Simulation summary

| Formula | Symmetry | experiment | Functional | Remark | Bulk modulus [GPa] |
|---|---|---|---|---|---|
| BaPdSi2 | R-3m, #166 | - | PET-OMAD-S (machine-learned potential) | - | 69 |
| VGaO3 | R-3, #148 | - | CHGNet 0.3.0 (machine-learned potential) | doubtful: the cell is unstable against strain in DFT | 161 |
| Ac4N2Se3 | C2/m, #12 | - | DFT-PBEsol | - | 45 |
| Ga4Si3GeTe4 | Cm, #8 | - | rVV10 | - | 34 |
| SrPdIrGe2 | I-4m2, #119 | - | PET-OMat-S (machine-learned potential) | - | 71 |
| Al3B2As5 | Imm2, #44 | - | DFT-PBEsol | - | 90 |
| Ta2CuAl | I4/mmm, #139 | - | DFT-HSE06 | - | 174 |
| Sn3Ge3SeSTe4 | Cm, #8 | - | DFT-r2SCAN | - | 29 |
| C3Ge2Si | Imm2, #44 | - | PET-MAD-S 1.6 (machine-learned potential) | - | 172 |
| KNaAu2S2 | Amm2, #38 | - | DFT-PBEsol | - | 15 |
| Ba3AlO | Pm-3m, #221 | - | PET-OMAD-S (machine-learned potential) | - | 34 |
| ScPdAg4 | F-43m, #216 | - | MACE-MPA-0 (machine-learned potential) | - | 94 |
| HfRuRh2B | P4/mmm, #123 | - | MACE-MPA-0 (machine-learned potential) | - | 242 |
| AlBPSb | P3m1, #156 | - | SevenNet-l3i5 (machine-learned potential) | - | 79 |
| hexagonal close-packed Li | - | Li (phase not stated): bulk modulus 12 GPa (195 K, cubic, from single-crystal elastic constants) | DFT-PBEsol | - | 14 |
| BaTaO3 | Pm-3m, #221 | - | PET-OMAD-S (machine-learned potential) | - | 192 |
| MgAg2Zn | Fm-3m, #225 | - | DFT (LDA) | - | 105 |
| CaNiSn2Ge | I4mm, #107 | - | DFT-PBEsol | - | 73 |
| Cs3Br2Cl | Cmcm, #63 | - | PET-OMAD-S (machine-learned potential) | - | 13 |
| Ca2Au3 | P-3m1 | - | PET-MAD-S 1.6 (machine-learned potential) | - | 48 |
| CaCdSi2N4 | I-4, #82 | - | SevenNet-0 (machine-learned potential) | - | 145 |
| Pt3Ag2Cu | P-3m1 | - | EAM (force field) | - | 183 |
| Sr2BiTaO6 | C2/m, #12 | - | MACE-MPA-0 (machine-learned potential) | - | 125 |
| BaCaCuGe | R3m | - | DFT-PBEsol | - | 21 |
| In6GaSb7 | R3m | - | DFT-PBEsol | - | 44 |
| AgAuI2 | C2/m | - | DFT-PBEsol | - | 12 |
| VWCu2 | Cmmm | - | DFT-PBEsol | - | 216 |
| W6B3C | Amm2 | - | DFT-PBEsol | - | 345 |
| PtPdAg4 | Pmmm, #47 | - | EAM (force field) | - | 144 |
| ZrCuGa2 | P4/nmm, #129 | - | MACE-MPA-0 (machine-learned potential) | - | 106 |
| Ta4C2PS | P-6m2 | - | SevenNet-l3i5 (machine-learned potential) | - | 198 |
| Sr2CaNi3Si6 | C2/m, #12 | - | MACE-MPA-0 (machine-learned potential) | - | 84 |